Calculated properties

Y2Sc3AlN6 (Cm) by DFT-PBEsol (remark: doubtful: the gap is so narrow that the bands may be inverted) => average electron effective mass 0.22 mₑ
InAlO₃ (Cm, No. 8) by LAK => average electron effective mass 0.30 mₑ